Within LDA, Ge₂MoSiO₆ (space group R3, rhombohedral) (remark: doubtful: it includes the strain energy of another functional's geometry) is found to have an energy of formation of -1.99 eV per atom. In₂HgTe₂ (space group P2₁/m, monoclinic) was studied in PBEsol, where its energy of formation equals -0.18 eV per atom.